The Nb(Li)⁰ defect in ilmenite-type lithium niobate in R-3, #148 (calculated in a cell of 40 atoms) was studied in PBE, where its total magnetization of the cell equals 1.999 Bohr magnetons.

Within PET-OMat-S (machine-learned potential), Zr₂GeSi₃N₈ in R-3m, #166 is found to have a VRH shear modulus G of 67.12 GPa, an aggregate Young's modulus Y (VRH) of 183.4 GPa, an elastic stiffness coefficient c11 of 319.9 GPa, an elastic stiffness coefficient c12 of 224.0 GPa, an elastic stiffness coefficient c13 of 135.7 GPa and an elastic stiffness coefficient c33 of 429.2 GPa.

Within PBE, ordered In₀.₆Ga₀.₄P in Imm2, #44 is found to have a mass per unit volume of 4.404 g/cc, a mean nearest-neighbor separation of 2.454 Å, a lattice parameter a of 4.078 Å, a lattice parameter b of 20.48 Å, a unit cell dimension c of 5.767 Å and an avg. distance from Ga to its 4 NNs of 2.418 Å.

The (110) surface of NiPdSi in F-43m (5.9 Å film) was studied in PBE, where its mean nearest-neighbor separation equals 2.346 Å, its film thickness (nucleus to nucleus) equals 3.897 Å and its min. internuclear distance equals 2.317 Å.

Within PBE+D3, the (11-20) facet of magnesium mercury zinc telluride MgHgZnTe₃ in P3m1, #156 (film 9.0 angstroms in thickness) is found to have an electron affinity χ of 3.8 eV.

ordered Ga₀.₈Al₀.₂As(100) surface in Imm2, #44 (film 6.0 angstroms in thickness) was studied in PBEsol, where its mean nearest-neighbor separation equals 2.455 Å, its film thickness (nucleus to nucleus) equals 4.511 Å and its min. internuclear distance equals 2.439 Å.

Within PBEsol, the B(C) defect in wurtzite silicon carbide (substitution level 1/18) is found to have a substitution energy of 2.2 eV.

The (010) facet of lautite (CuAsS) in Pnma, #62 (film 3.8 angstroms in thickness) was studied in PBE, where its ionization potential (IP) equals 5.0 eV.

Within rigid-ion Morse (force field), the calcium magnesium oxide Ca₃MgO₄ in Pm-3m, #221 is found to have an atomic volume of 13 Å³/atom.

Within r2SCAN, a neutral C vacancy (site 1 of 3) in Ge2SiC3 in Cm (36-atom cell) is found to have a maximum displacement of a host atom from its unrelaxed position of 0.278 Å.

Ti₂VCN₂ in Immm, #71 was studied in PET-OMat-S (machine-learned potential), where its ΔHf equals -1.3 eV atom⁻¹.

Within r2SCAN, LiCuInGaO₄ in P3m1, #156 (remark: doubtful: it includes the strain energy of another functional's geometry) is found to have a ΔHf of -1.6 eV atom⁻¹.

Within PBEsol, In5PAs4 in R3m is found to have a ΔHf of -0.2 eV atom⁻¹.

Within RPBE, Ga₃NO₃ in R-3m, #166 is found to have a calculated width of the largest electronic gap close to EF of 1.789 eV and a calculated HOMO-LUMO gap of 1.789 eV.

The B(C) defect in Si₂CGe in P3m1, #156 (substitution level 1/9) was studied in RPBE, where its density of states N(E) averaged over approximately EF ± 0.4 eV equals 0.182 states/eV per atom.

Within PBEsol, Y substituting for Sc (next to 1 Cu, 3 Ir and 4 Zn) in Sc4IrCuZn2 in R-3m (1 in 16) (remark: doubtful: the average over energy may be far from the value at the Fermi level itself, and can even change the other way) is found to have a density of states N(E) averaged over approximately EF ± 0.4 eV of 0.662 states/eV per atom.

the lithium silver beryllium phosphide LiAg₃Be₄P₄ in I4mm, #107 was studied in optB88-vdW (remark: doubtful: it includes the strain energy of another functional's geometry), where its ΔE_mix vs. P4/nmm LiBeP and P4/nmm AgBeP equals 0.116 meV/atom.

Within PBEsol, the In(Si) defect in ordered Sn₀.₅Si₀.₅O₂ in Cmmm, #65 (substitution level 1/4) (remark: doubtful) is found to have a total magnetization of the cell of 0.108 Bohr magnetons and a largest local spin magnetic moment μ_spin of 0.013 Bohr magnetons.

Within GW (G0W0@PBE), ordered Al₀.₅Ga₀.₅N in Cm, #8 is found to have a calculated VBM–CBM gap of 4.2 eV.

SnSeTe(11-20) surface in P3m1, #156 (film 8.3 angstroms in thickness) was studied in r2SCAN, where its workfunction equals 4.9 eV.

Within LDA, the W(Mo) defect in WC-type molybdenum mononitride in P-6m2, #187 (5.56% W-doped) is found to have a density of states N(E) averaged over approximately EF ± 0.4 eV of 0.554 states/eV per atom.

The Te(Br) defect in ordered CsCl₀.₇₅Br₀.₂₅ in Pmmm, #47 (substitution level 1/4) was studied in LDA (remark: doubtful), where its largest local spin magnetic moment μ_spin equals 0.395 Bohr magnetons.

Within HSE06@PBE, the (10-10) surface of Na2LiF3 in P-3m1 (8.2 Å film) is found to have an ionization potential (IP) of 8.7 eV.

Within PBE+D3(BJ), I substituting for Te (site 3 of 4) in Mo4SSe3Te4 in P3m1 (1 in 12) is found to have a calculated HOMO-LUMO gap of 0.000 eV.